Task: estimate the DFT-PBEsol result for RbTlIn2I2Cl2 [P2/m] (remark: doubtful: the cell and its end members may not have kept one structure).
Answer: RbTlIn2I4–RbTlIn2Cl4 mixing energy (P2/m endmembers as reference) 59.02 meV per atom